Computed values

* surface obtained by adding 1.2 O atoms per nm² to bare Al(111), recoil ejection of Al from the surface, Al kicked along the outward surface normal, bonded to the surface by 9 Al-Al and 1 Al-O bonds, 0.76 Å beneath the topmost atom, 0.83 nm² supercell, T = 0 K: r²SCAN average Al–Al bond distance to the substrate before the kick 2.86 Å, interatomic distance in the Al–O bond to the surface before momentum transfer 1.84 Å, Bader charge on the kicked Al atom before the kick 0.69 e, mean partial charge from Bader analysis on the aluminum attached to it before momentum transfer 0.13 e, mean partial charge from Bader analysis on the oxygen attached to it before momentum transfer -1.77 e